DFT results

PtPd₃Ge₂Si₂ (Amm2, No. 38), constrained to the PtNi₃Ge₂Si₂ lattice by r²SCAN → electrical resistivity at 300 K 8.9 μΩ cm
MoRuNi2 (I4/mmm) by GGA-PBEsol → electrical resistivity at 300 K 36.1 μΩ cm
Hf₄RuAlC₂ (P6̄m2, No. 187) by GGA-PBEsol → electrical resistivity at 300 K 64.3 μΩ cm
TiVGe (Pmm2, No. 25) by r²SCAN → electrical resistivity at 300 K 28.1 μΩ cm
ScHfW4 (F-43m) by GGA-PBEsol → electrical resistivity at 300 K 17.2 μΩ cm
TiVMoCo (F4̄3m, No. 216) by r²SCAN → electrical resistivity at 300 K 21.8 μΩ cm
TaTiSi4 (Amm2) by GGA-PBEsol → electrical resistivity at 300 K 31.0 μΩ cm
W3MoAl2C2 (P3m1), on the lattice of Nb3MoAl2C2 by r²SCAN → electrical resistivity at 300 K 50.0 μΩ cm
AlB2-type TiB₂ (P6/mmm, No. 191) by GGA-PBEsol (remark: doubtful: two programs disagree under PBEsol) → electrical resistivity at 300 K 6.4 μΩ cm; vs experimental value: resistivity 7 μΩ cm
W₄Ag (I4/m, No. 87) by r²SCAN → electrical resistivity at 300 K 37.8 μΩ cm
HfTa2Zr3N6 (P-6m2) by GGA-PBEsol → electrical resistivity at 300 K 34.7 μΩ cm
TiAgSn (P6₃/mmc, No. 194) by GGA-PBEsol → electrical resistivity at 300 K 67.9 μΩ cm